Computed values

Task: estimate the PBE result for ordered Zr0.25Hf0.25Ti0.5O2 (P2, #3).
Answer: mixing enthalpy with respect to C222 ZrTi3O8 and C222 ZrHf3O8 7.759 meV/atom

Q: What does LDA+U give for ordered Zr0.25Hf0.5Ti0.25O2 (C222, #21) (remark: doubtful: it includes the strain energy of another functional's geometry)?
A: The mixing enthalpy with respect to C222 ZrTi3O8 and C222 ZrHf3O8 is 8.684 meV/atom.